DFT results

1. alpha-alumina [R$\bar{3}$c], C on the O site complexed with C on the O site, charge +1, spin 1/2, about C1 symmetry, nucleus: Al with 5 O at 1.86 to 1.97 Å and 1 C at 2.04 Å, 2.78 Å from the atom with the most spin: r²SCAN on HSE06 geometries (remark: the sign means little, as η is near 1) ²⁷Al quadrupolar coupling constant 3.55 MHz
2. aluminum nitride, Sc on the Al site complexed with a vacancy on the Al sublattice, charge -2, spin 1/2, about C1 symmetry, nucleus: Al with 4 N at 1.87 to 1.90 Å, 1.87 Å from the atom with the most spin, the lower in isotropic coupling's size of 2 such: r²SCAN on HSE06 geometries ²⁷Al quadrupolar coupling constant 3.83 MHz, N↑ − N↓ in the atom's Voronoi cell -0.003 electrons